{"compound": "RaAlInTe4", "space_group": "I222", "system": "+2.4% uniaxial strain along [100]", "method": "PET-MAD-S 1.6 (machine-learned potential)", "remark": "without LO-TO splitting", "maximum zone-center phonon frequency (no LO-TO splitting) [cm⁻¹]": 300}
{"compound": "Al1 La1", "space_group": "#11", "method": "hybrid DFT (HSE06)", "electronic density of states near the Fermi level (within about 0.4 eV) [states/eV per atom]": 0.811, "frequency of the highest optical mode at Γ in the computed cell [cm⁻¹]": 319.2}
{"compound": "B4 ZnO", "system": "+1.6% biaxial strain in the (10-10) plane, other dimensions held", "method": "AM05", "computed Eg [eV]": 0.93, "experiment": "unstrained ZnO (P63mc): band gap 3.2 eV (bulk)"}
{"compound": "ordered CsNa0.5Li0.5S", "space_group": "#115", "method": "DFT (PBEsol)", "remark": "without LO-TO splitting", "maximum zone-center phonon frequency (no LO-TO splitting) [cm⁻¹]": 301}
{"compound": "CaI2", "space_group": "P-62m", "method": "DFT (r2SCAN)", "remark": "without LO-TO splitting", "maximum zone-center phonon frequency (no LO-TO splitting) [cm⁻¹]": 137}
{"compound": "In4 N1 Sb3", "space_group": "#156", "method": "DFT (PBEsol)", "remark": "without LO-TO splitting", "maximum zone-center phonon frequency (no LO-TO splitting) [cm⁻¹]": 492}
{"compound": "ordered In0.75Al0.25As0.5Sb0.5", "space_group": "#156", "system": "at 2 GPa", "method": "HISS+SOC", "computed Eg^dir [eV]": 0.281}
{"compound": "Nb5WSn2", "space_group": "P-4m2", "method": "hybrid DFT (HSE06)", "remark": "doubtful: it includes the strain energy of another functional's geometry", "formation energy from the elements [eV/atom]": -0.20}
{"compound": "Ba2WO5", "space_group": "Pnma", "method": "DFT (PBEsol)", "εs": 80.4}
{"compound": "ordered SnSe1.5S0.5", "space_group": "#42", "method": "RPA@r2SCAN", "remark": "doubtful: it includes the strain energy of another functional's geometry", "formation energy from the elements [eV/atom]": -0.26}
{"compound": "Cu1 Ru1 Ti2", "space_group": "#225", "system": "on the lattice of RuCuAl2", "method": "DFT (PBEsol)", "electronic density of states near the Fermi level (within about 0.2 eV) [states/eV per atom]": 0.735, "⟨vF⟩ [10⁵ m/s]": 3.561}
{"compound": "Ba1 In2", "space_group": "#74", "method": "DFT (PBEsol)", "lowest Γ-point phonon frequency excluding acoustic modes (imaginary reported as negative) [cm⁻¹]": 58.89}